First-principles data

YbAgGe (P-62m) was studied in TM, where its formation energy from the elements equals -0.58 eV atom⁻¹. CdInSbS (R3m) was studied in TM (remark: doubtful: it includes the strain energy of another functional's geometry), where its formation energy from the elements equals -0.25 eV atom⁻¹. Within DFT (PBEsol), CuCdGaS₃ (Cm) is found to have a formation energy from the elements of -0.61 eV atom⁻¹. Mg₃SbAs₅ (Cc) was studied in PET-OMAD-S (machine-learned potential), where its formation energy from the elements equals -0.27 eV atom⁻¹.